Calculated properties

[r²SCAN+rVV10] a-SiO2 with a surface OH coverage of 4.1 per nm², tricarbonyl(1,3-cyclohexadiene)ruthenium adsorbed on a full inhibitor layer of (dimethylamino)trimethylsilane (bound by SiMe3(NMe2) + H* → SiC3H9* + C2H7N; 2.8 per nm²), 1.45 nm² cell (remark: not checked against measurements; one patch of a glass that a learned potential made; the slab has a lower form): molecular adsorption energy (negative if bound) = -0.55 eV
[DD-r²SCAN] wurtzite GaN (P63mc), Pd on Ga's site, net spin 2 μB at charge +1 and 3 μB at charge 0 (remark: such barriers missed their lab check, and real ones can be far lower): classical capture barrier from the configuration-coordinate curves (electron capture at charge +1) = 2.42 eV, Marcus capture barrier (hole capture at charge 0) = 0.02 eV